DFT results

We ran HSE on the (110) tetragonal Cd3 Te4 Zn1 surface in I-42m, #121 (outermost layer Te, subsurface 2 Cd, from the bulk band edges) and found that its ionization potential is 5.70 eV.
Measurements on CuSbS2 (Pnma) find an ionisation energy of 4.98 eV (XPS). We ran HSE on the (001) chalcostibite CuSbS2 surface in Pnma, #62 (outermost layer CuS, subsurface S, from the bulk band edges) and found that its ionization potential is 5.74 eV.
When the (001) surface of Ba2ZnO3 in C2/c (ending in O over Ba, from the bulk band edges) is calculated with r²SCAN, the ionization potential is 4.35 eV.
When the (110) surface of BeAl2SiN4 in I-42m (ending in BeSiN2 over Al2N2, from the bulk band edges) is calculated with r²SCAN, the ionization potential is 7.27 eV.
We ran r2SCAN+rVV10 on the (10-1) monoclinic Ba4 Br2 Si3 surface in P21/c, #14 (outermost layer Ba, subsurface Ba and Br, from the bulk band edges) and found that its ionization potential is 1.92 eV.
We ran r²SCAN on the (10-14) rhombohedral O6 Rh1 Ru1 Sr2 surface in R-3, #148 (outermost layer 2 O, subsurface Sr2RhRuO2, from the bulk band edges) and found that its ionization potential is 5.26 eV.
We ran r2SCAN+rVV10 on the (1-10) surface of C11H10Cl2CuIN2S2 in P-1 (ending in H over HI, from the bulk band edges) and found that its ionization potential is 4.32 eV.
When the (001) monoclinic Cu2 Hg1 Se2 Si1 Te2 surface in C2, #5 (outermost layer a half layer of Hg, subsurface Te, from the bulk band edges) is calculated with r2SCAN+rVV10, the ionization potential is 4.65 eV.
When the (101) tetragonal Nb2 Pt1 Ru1 Sn2 surface in I-42d, #122 (outermost layer a half layer of Pt, subsurface NbSn and Ru, from the bulk band edges) is calculated with HSE, the ionization potential is 4.86 eV.
We ran HSE on the (11-2) monoclinic C10H8Br4CdN2 surface in P21/c, #14 (outermost layer Br (out of HBr2), subsurface C3H3Br (out of C5H4Br), C2NH2 (out of C3NH2), CdC3H2Br (out of CdC4H2Br2), C2NH (out of C3NH2), C5H3Br (out of C5H4Br) and N, from the bulk band edges) and found that its ionization potential is 6.99 eV.
We ran r2SCAN+rVV10 on the (103) tetragonal Ag3 Al2 In1 Se6 surface in I-4, #82 (outermost layer 2 Se, subsurface Se and 3 Al, from the bulk band edges) and found that its ionization potential is 5.96 eV.
We ran HSE on the (10-11) rhombohedral Al1 C1 O1 Sc1 surface in R-3m, #166 (outermost layer a half layer of Sc, subsurface O, from the bulk band edges) and found that its ionization potential is 3.07 eV.
We ran HSE on the (001) surface of Ba2MgB2S6 in C2/m (ending in Ba over 2 S, from the bulk band edges) and found that its ionization potential is 5.13 eV.
When the (110) tetragonal F6 Li1 Mn1 V1 surface in P42nm, #102 (outermost layer F, subsurface 2 F, from the bulk band edges) is calculated with r2SCAN+U, the ionization potential is 7.24 eV.
We ran HSE on the (100) orthorhombic Ba2 In2 O5 surface in Pmm2, #25 (outermost layer In2O3, subsurface Ba2O2, from the bulk band edges) and found that its ionization potential is 5.45 eV.
When the (20-1) monoclinic Bi1 F1 Mo1 O4 surface in C2/m, #12 (outermost layer O, subsurface Bi, from the bulk band edges) is calculated with r²SCAN, the ionization potential is 7.14 eV.
When the (100) surface of CaCuO2 in P4/mmm (ending in CuO over CaO, from the bulk band edges) is calculated with HSE, the ionization potential is 5.95 eV.
We ran HSE on the (010) monoclinic Mg1 P4 surface in P21/c, #14 (outermost layer P, subsurface P, from the bulk band edges) and found that its ionization potential is 5.46 eV.
When the (310) surface of Zn3Sb4O6F6 in I-43m (ending in O (out of O2F2) over Sb, Sb, OF2 (out of O2F2), ZnO2, O2F (out of O2F2) and Sb, from the bulk band edges) is calculated with HSE, the ionization potential is 7.76 eV.
We ran HSE on the (100) melilite-type Ba2ZnGe2O7 surface (outermost layer O, subsurface Ba, from the bulk band edges) and found that its ionization potential is 7.60 eV.
When the (11-20) rhombohedral Cd1 Ga1 Sb1 Se1 surface in R3m, #160 (outermost layer Cd1 Ga1 Sb1 Se1, subsurface Cd1 Ga1 Sb1 Se1, from the bulk band edges) is calculated with HSE, the ionization potential is 5.15 eV.
When the (10-10) surface of CaSnTeO6 in P-31c (ending in Sn (out of SnTe) over 2 O, 2 O, Te (out of SnTe) and 2 O, from the bulk band edges) is calculated with r²SCAN, the ionization potential is 5.55 eV.
When the (01-15) rhombohedral Cu1 Gd1 O2 surface in R-3m, #166 (outermost layer a half layer of Cu, subsurface GdO2, from the bulk band edges) is calculated with r²SCAN, the ionization potential is 4.47 eV.
We ran HSE on the (100) surface of CaAg2ZrF8 in I-4 (ending in F over F and 2 F, from the bulk band edges) and found that its ionization potential is 7.38 eV.